With DFT-HSE06, we obtain for a Ti dopant on a Mg site adjacent to a missing Mg atom (TiMg–VMg) in MgO (magnesium oxide) (charge -1, spin 1/2, about Cs symmetry, nucleus: Mg with 6 O at 2.09 to 2.12 Å, 3.04 Å from the atom with the most spin, mean of 2 alike) (remark: the isotropic part lacks core polarization) an isotropic hyperfine constant a(²⁵Mg) of -0.35 MHz and an anisotropic ²⁵Mg hyperfine coupling constant b (A∥ = a + 2b) of -0.16 MHz.